| crystal | system | functional | remark | Bader atomic charge Q of the attacked lanthanum centre [e] | net atomic charge of the leaving O from Bader analysis [e] | net Bader charge on the reacting molecule's O [e] | net atomic charge of the transferred H from Bader analysis [e] |
|---|---|---|---|---|---|---|---|
| LaAlO3 in non-crystalline form | reaction La-O + CH3OH → La-OCH3 + H-O of one molecule with one La-O bond, one representative 2.64 Å bond, the attacked lanthanum having 7 O neighbours and the leaving O having 2 Al and 1 La neighbours at 92° and 113° from the bond, pre-reaction complex | r2SCAN+rVV10 | a learned potential made the glass; other bonds change too | 2.13 | -1.62 | -1.23 | 0.64 |